Calculated properties

compound  space group  system  method  remark  highest thermodynamically stable charge state [e]  lowest stable charge state [e]
Zn$_4$SeS$_3$  P-43m  lanthanum substitutional on zinc, alloy with an ordered atomic arrangement  r²SCAN with HSE06 band edges  this method missed its lab check  1  0.00